First-principles data

HSE06 ΔSCF on r2SCAN geometries run on alpha-Al₂O₃ (R3̄c, No. 167), Rhᵢ, charge +3, atom: Al with 6 O at 1.86 to 1.91 Å, 1 Rh at 2.25 Å and 1 Al at 2.30 Å, part of the defect (remark: such values missed their lab check, which had only other elements) finished: ΔBE(Al 2p) vs. defect-free bulk = 1.58 eV
LAK on r2SCAN geometries run on amorphous oxide with a metal composition of In:Ga:Zn = 1:3:2, Ga atom (bonded to 3 O and 1 H; to 4 O without the defect; 1.74 Å from the defect) at an O vacancy holding two H (charge +2; as one H on metal and a hydroxyl; the missing O was bonded to 2 Ga and 1 Zn; nearest metals Ga at 1.9 Å, Ga at 2.0 Å, Zn at 2.9 Å, Ga at 3.3 Å and Ga at 3.3 Å) (remark: such values missed their lab check; a learned potential made the glass) finished: gallium-71 quadrupolar coupling C_Q = 25.2 MHz
rev-vdW-DF2 run on SiBr₂Cl(a) → SiBrCl(a) + Br(a) on the Si-terminated (112) face of the tetragonal polymorph of MoSi₂ finished: breaking Si-Br bond distance at the TS = 2.78 angstrom, absolute value of the transition-state imaginary frequency, frozen slab = 7 1/cm, net atomic Bader charges summed over the adsorbate in the transition state = -0.60 e, zero-point energy correction to the forward activation energy = -0.02 eV
PBEsol on r2SCAN+rVV10 geometries run on a free-standing (001) film of 6 cation layers cut from polar orthorhombic (Pca21) Hf0.5Zr0.5O2, polar axis c, Hf and Zr in alternate planes, 1×2 cell, with 2 × (OH⁻ added on the positive face and H⁺ added on the negative face), doped with 2 Gd for Hf and 1 O vacancy per 53 Å² cell, dopants in the outermost cation layer at the polarization's positive face (remark: the same calculation in r2SCAN+rVV10 missed its lab check; includes a lasting rearrangement of the host; the doped film is only metastable with the dopants in the middle) finished: E_seg relative to the slab center (negative favors segregation) = -0.416 eV per Gd
HSE06-D3(BJ)//r2SCAN+rVV10 run on clean (101) facet of anatase TiO₂, reaction MoO2Cl* → MoO2* + Cl* (further dissociation; following MoO2Cl2 → MoO2Cl* + Cl*; the grafted Mo is bonded to two O of the surface), lateral cell area of 1.16 nm² (remark: not checked against measurements) finished: reaction energy, E(products) − E(reactants) = 0.13 eV, reaction energy to the product, at the best site found = -0.24 eV
DFT (r2SCAN) run on Ru(0001)/Rh(111) interface (hcp/fcc), the lowest in energy of 3 small samples, listed from the bottom up, strained by up to 0.3%, close-packed rows parallel, with about 25% of the atoms exchanged at random between the two interfacial planes (remark: this method missed its lab check; the mixing is imposed, and needn't be stable; it has moments that may be an artifact) finished: work of adhesion (W_adh) between the lower ruthenium and upper rhodium slabs, including the energy to unmix the interface = 5.09 J/m^2
ωB97M-V/SMD//B3LYP-D4 run on the intermediate in the aqueous cleavage of the Si-N bond of Si(OH)3-N(SiH3)2 (a cluster model of silicon nitride) by H3PO4, 3 further explicit waters, etchant at 1 mol/L, associative path; at this point: adduct finished: Wiberg bond order (WBO) of the silicon–nitrogen bond to the leaving group = 0.34, IAO charge on the central Si atom = 1.86 e, IAO charge q(N) of the leaving atom = -1.11 e
unimolecular rate theory on r2SCAN-D4//PBE0-D3(BJ) run on gaseous EtCpH, 10 Pa in 100 Pa of N2, EtCpH: 1-ethylcyclopentadiene (remark: the same calculation in ωB97M-V missed its lab check on main-group rates; faster routes may be missing) finished: log10 of the upper-bound overall first-order rate of one-step unimolecular decomposition in s⁻¹ at 100 °C = -15.9, log10 of the upper-bound overall first-order rate of one-step unimolecular decomposition in s⁻¹ at 200 °C = -8.6, log10 of the upper-bound overall first-order rate of one-step unimolecular decomposition in s⁻¹ at 300 °C = -3.8, log10 of the upper-bound overall first-order rate of one-step unimolecular decomposition in s⁻¹ at 400 °C = -0.4, temperature at which the maximum estimate of the total one-step unimolecular dissociation rate reaches 0.01 s⁻¹ = 350 °C
dielectric-dependent range-separated hybrid r2SCAN run on vacancy of In beside a vacancy of Se in free-standing monolayer InSe finished: most positive thermodynamically stable charge = 1 e, lowest accessible stable charge state q = -1 e
RPBE//rev-vdW-DF2 run on the reaction N(CH3)2* → CH3NCH2* + H* on Al-terminated RuAl(100) (remark: not checked against measurements) finished: reaction energy for separately adsorbed reactants and products = 0.45 eV
transition-state theory on r2SCAN+rVV10 (no better than guessing on published processes) run on (100)-oriented Cu₂O carrying 5.6 OH/nm² in bridge sites (simulating copper's native oxide) relative to an amorphous SiO₂ substrate carrying 4.1 OH/nm², initial uptake of HfCl4 after the inhibitor ethanol (100 Pa; a layer with a one-molecule gap in each cell wherever it stays), P_prec = 10 Pa (remark: this method missed its lab check on sticking probabilities; first steps on ideal surfaces, not a film's selectivity; one patch of a glass that a learned potential made; the limits are for a further step that takes 1 s or no time; the slab has a lower form; this approach missed its lab check on selectivity; uptake on oxidised Cu may be too low) finished: lower bound on log₁₀(r_Cu,ox/r_SiO₂) for oxidized Cu at 150 °C = -2.5, lower bound on log₁₀(r_Cu,ox/r_SiO₂) for oxidized Cu at 250 °C = -2.8, lower bound on log₁₀(r_Cu,ox/r_SiO₂) for oxidized Cu at 350 °C = -3.0, upper limit of log10 of the uptake rate on oxidised Cu over that on SiO₂ at 150 °C = 0.0, upper limit of log10 of the uptake rate on oxidised Cu over that on SiO₂ at 250 °C = 0.0, upper limit of log10 of the uptake rate on oxidised Cu over that on SiO₂ at 350 °C = 0.0
r2SCAN+rVV10 run on Sc,F-codoped polar orthorhombic HfO₂ (Pca2₁) with Sc on 12.5% of cation sites and F on 6.25% of anion sites, zero pressure, single Hf₂₈Sc₄O₆₀F₄ SQS realization, uniform (no nucleation or domain walls) switching through the tetragonal phase (remark: this method missed its lab check; the tetragonal structure is distorted; real films switch at far lower fields) finished: intrinsic switching field from the maximum slope of the energy path, forward = 22.5 MV/cm, intrinsic Ec from the steepest slope of the path (backward) = 19.5 MV/cm
LC-ωPBE-D3(BJ)/SMD//B3LYP-D4 run on HF₂⁻-induced rupture of the Si–Si bond in the model SiGe cluster SiH₂(OH)-Si(GeH₃)₃ in water, 3 additional explicit water molecules, 1 M etchant, associative mechanism (remark: this method missed its lab check) finished: Gibbs free energy of the product complex relative to the separated reactants at 25 °C = -73.3 kJ mol⁻¹
DFT (r2SCAN) run on nonpolar orthorhombic Pbcn HfO₂ co-doped with 3.12% Ta on the cation sublattice and 1.56% N on the anion sublattice, unstressed, disorder represented by a single Hf₃₁TaO₆₃N quasirandom cell (remark: not checked against measurements) finished: calculated band gap (counting any defect levels) = 4.32 eV
r2SCAN ΔSCF on HSE06 geometries run on polar-face SiO₂/4H-SiC interface model 3, O atom (bonded to 2 Si at 1.59 to 1.60 Å with an angle of 162°; 3.4 Å from the defect's centre; 1.9 Å into the amorphous SiO2 from the interface at the C face (000-1) of 4H-SiC) at a C dangling bond (backed by three Si) with added F (charge 0; at the interface at the C face (000-1) of 4H-SiC) in a stack (remark: atoms' shifts narrowly missed their lab check; one small model of the interface) finished: O 1s binding energy shift with respect to the same atom without the defect = -0.12 eV
transition-state theory on r2SCAN+rVV10 run on amorphous Ta2O5 with 4.7 OH per nm², reaction O-H* + MoO2Cl2 → O-MoO2Cl* + HCl at a full inhibitor layer of bis(dimethylamino)dimethylsilane (bound by SiMe2(NMe2)2 + H* → SiC4H12N* + C2H7N; 3.1 per nm²), less one molecule per cell,, 1.27 nm² cell, gas at 10 Pa (remark: not checked against measurements; one patch of a glass that a learned potential made; the slab has a lower form; with estimated vibrations) finished: log10 of the site-normalised net rate (s⁻¹) at 250 °C, parallel reactions not considered = 0.9, log10 of the site-normalised net rate (s⁻¹) at 400 °C, parallel reactions not considered = 0.5, log10 of the site-normalised net rate (s⁻¹) at 550 °C, parallel reactions not considered = 0.3
optB88-vdW//r2SCAN+rVV10 run on bare TiN(100) surface, (1-ethyl-1,4-cyclohexadiene)(ethylbenzene)ruthenium adsorbed on a full inhibitor layer of butanal (bound by butanal → C4H7O* + ½ H2; 5.6 per nm²), less one molecule per cell,, slab cell with a surface area of 1.78 nm² (remark: not checked against measurements) finished: molecular E_ads, negative for exothermic adsorption = -0.92 eV
TASK run on O vacancy with added 2 H near the interface of HfO2/SiO2 on Si0.75Ge0.25(001) strained to Si, in amorphous SiO₂ on top of Si₀.₇₅Ge₀.₂₅(001), 0.1 Å away from their boundary, interface 1 (remark: one site in one model; a metastable level in HSE06; the passivant doesn't stay bonded at the defect; its depth differs with its charge; the same calculation in HSE06 missed its lab check) finished: energy of the +2/+1 transition level relative to the valence-band edge of Si₀.₇₅Ge₀.₂₅ = 0.01 eV
LAK on r2SCAN geometries run on amorphous In-Ga-Zn oxide (In:Ga:Zn = 5:1:3), O atom (bonded to 4 In at 2.08 to 2.53 Å), defect-free, quenched sample 2 (remark: such values missed their lab check; a learned potential made the glass; the sign means little, as η is near 1) finished: ¹⁷O quadrupolar coupling constant C_Q = 2.75 MHz
rev-vdW-DF2 run on conversion of surface-bound cyclo[C(CH)CHCHCHCH] to cyclo[C(C)CHCHCHCH] by O adatoms, with OH* as co-product, on Ir(211) (remark: not checked against measurements) finished: reaction energy for separately adsorbed reactants and products = -0.22 eV
PBE0-D3(BJ)//ωB97X-D3(BJ) run on reaction Ru(CO)₄(PH₃)(g) + e⁻ → Ru(CO)₃(PH₃)(g) + CO⁺(g) + 2e⁻ (remark: not checked against measurements) finished: thermodynamic threshold energy at 0 K = 15.47 eV
B3LYP-D4/C-PCM run on intermediate in the aqueous cleavage of the Si-Cl bond of SiCl2(OH)-Cl by F⁻, 3 further explicit waters, etchant at 1 mol/L, associative path; at this point: adduct finished: Si–Cl(leaving group) distance = 2.286 angstrom, new Si–F bond length = 1.627 angstrom, ∠(new ligand–central atom–leaving group) = 87 deg
DFT (r2SCAN) run on hexagonal Ru (P6₃/mmc, No. 194), W substituting for Ru at the unstable stacking fault for 1/3[11̄00] slip on (0001) (remark: not checked against measurements; the reference site may not be converged) finished: ΔE_seg (site adjacent to the fault plane, nearest position, negative = segregation favored) = -0.108 eV, change in fault energy per 1% of sites, estimated for a dilute random solid solution = -6.8 mJ/m²
hybrid DFT (HSE06) run on substitutional N at the O site in low-density amorphous InGaZnO₄ (ρ = 5.53 g/cm³), Fermi level at Ec, reference states 1/2 N₂ and 1/2 O₂, first shell of the O site before defect formation: Zn 1.82 Å, Ga 1.90 Å, In 2.21 Å, In 2.49 Å (remark: a learned potential made the glass; not checked against measurements, and a related check on crystals missed; one site in one model) finished: defect formation energy, q = +1 = 6.47 eV, defect formation energy, q = -1 = 3.49 eV
a collision-limit estimate on PBE0-D3(BJ) run on gas-phase reaction TiEt → Ti + Et (remark: not checked against measurements; a ground state's spin is unsure) finished: upper bound on log10(k∞/s⁻¹) at 200 °C = -7.4, upper bound on log10(k∞/s⁻¹) at 300 °C = -3.2, upper bound on log10(k∞/s⁻¹) at 400 °C = -0.3
r2SCAN-D4/SMD//B3LYP-D4 run on breaking of the Al-O bond by HBr(aq) in aluminum silicate modeled as the cluster Al(OH)₂(H₂O)-OSi(OH)₃, pathway with the new ligand coordinating to the metal first, 3 additional explicit waters, preformed etchant complex at 1 mol/L (remark: this method missed its lab check; includes the metal's uptake of water; the metal may hold too few waters; forms with a further bridge, which can be much lower, were left out) finished: reactant-complex free energy at 25 °C, referenced to the free reactants = -34.2 kJ mol⁻¹, G(TS1) − ΣG(isolated reactants) at 25 °C (Al–Br bond formation and 3 H transfers) = 4.2 kJ mol⁻¹, free energy at 25 °C of the intermediate with the bond unbroken and a new non-aqua ligand on the metal centre, relative to the isolated reactants = 11.2 kJ mol⁻¹, Gibbs free energy change ΔG on going from the separated reactants to the second TS (Al–O scission) at 25 °C = 25.7 kJ mol⁻¹, Gibbs free energy of the product complex relative to the separated reactants at 25 °C = 1.8 kJ mol⁻¹
hybrid DFT (HSE06) run on V_O defect in the interface region of a-Al₂O₃ on a-InGaZn₄O₇, interface 1, depth 6.4 Å into a-InGaZn₄O₇, CN(Ga) = 1, CN(In) = 1, CN(Zn) = 2 (remark: one site in one model; the glass itself may hold the carrier; not converged with the cell's size; a lower structure may be missing; this method missed its lab check; includes rebonding) finished: configuration-coordinate difference ΔQ between the +2 and 0 charge states = 18.4 amu^½ Å
PBEsol ΔSCF on r2SCAN+rVV10 geometries run on α-quartz SiO2(10-10) with 7.6 vicinal silanols per nm², surface O atom (bonded to H and Si, and to Hf of the adsorbate; donating an H bond to Cl; level with the adsorbate-free surface's top heavy atom; one of 2 alike) beside the adsorbed product of the step O-H* + HfCl4 → O-HfCl3* + HCl, coverage 0.76 per nm² (remark: its lab check passed, but had no case like this; the product may have lower forms) finished: O 1s core-electron binding energy (CEBE) from the adsorbate-free substrate's vacuum level on a scale anchored to one measured line = 538.84 eV, O 1s CLS relative to the substrate component = 0.76 eV
ωB97M-V/SMD//B3LYP-D4 run on the aqueous cleavage of the Si-Si bond of SiF-Si across the dimer of a nine-atom cage cut from Si(100) and capped with H (a cluster model of silicon) by water, 3 further explicit waters, in pure water, direct path with no adduct (remark: this method missed its lab check; the change with temperature is unreliable; a lower path may exist) finished: ΔG‡ at 80 °C (maximum rise in G from the reactants or any prior minimum) = 91.5 kJ mol⁻¹, log10(k_Eyring/s⁻¹) per bond at 80 °C in pure water = -0.7, ΔG‡ at 160 °C (maximum rise in G from the reactants or any prior minimum) = 105.6 kJ mol⁻¹, log10(k_Eyring/s⁻¹) per bond at 160 °C in pure water = 0.2
PBEsol + transition-state theory with r2SCAN vibrations run on Cu3Al (Pmmn), 0.2 at.% excess Cu, with the a axis shorter than b (remark: the same calculation in r2SCAN missed its lab check on diffusion in compounds; leaves out a mechanism that could be faster; a lower path may exist) finished: activation energy for net-transport (non-tracer) diffusion of whole formula units along the c axis at 300 °C = 2.59 eV, common logarithm of the c-axis net-transport diffusivity (not the tracer value) of whole formula units in cm²/s at 100 °C = -32.7, common logarithm of the c-axis net-transport diffusivity (not the tracer value) of whole formula units in cm²/s at 300 °C = -22.1, common logarithm of the c-axis net-transport diffusivity (not the tracer value) of whole formula units in cm²/s at 400 °C = -18.6
RPBE//r2SCAN+rVV10 run on hydrogen-covered silicon (001)-2×1 surface with a single subsurface germanium atom immediately under the reacting site, reaction SiH4(g) + H* → SiH3* + H2(g) (exchange with a surface group; the molecule's Si atom gives one of its own H atoms to the leaving group, and takes the surface's) at a surface Si atom, lateral cell area of 2.36 nm² (remark: not checked against measurements; a lower path may exist) finished: activation barrier relative to the adsorbed state = 2.20 eV, apparent activation energy (TS relative to the separated reactants) = 2.38 eV, reverse reaction barrier relative to the adsorbed product state = 2.32 eV, max(Ej − Ei) over all states i and later states j of the reaction path, including the desorbed state = 2.38 eV
transition-state theory on r2SCAN+rVV10 run on H-terminated Si(001)-(2×1) stepped surface whose SB step edges are not rebonded, reaction Ge2H6(g) + H* → GeH3* + GeH4(g) (exchange with a surface group; the molecule's Ge atom gives one of its own H atoms to the leaving group, and takes the surface's) at a surface Si atom at a step's edge, lateral cell area of 4.73 nm² (remark: not checked against measurements) finished: log10(rate/s⁻¹) per free site from the gas at 1 Torr, 400 °C = -6.4, log10(rate/s⁻¹) per free site from the gas at 1 Torr, 600 °C = -4.1, log10(rate/s⁻¹) per free site from the gas at 1 Torr, 800 °C = -2.7, log10(rate/s⁻¹) per free site from the gas at 1 Torr, 1000 °C = -1.7, log₁₀ of the first-order rate constant for reaction from the adsorbed state, in s⁻¹, at 400 °C = 2.1, log₁₀ of the first-order rate constant for reaction from the adsorbed state, in s⁻¹, at 600 °C = 4.7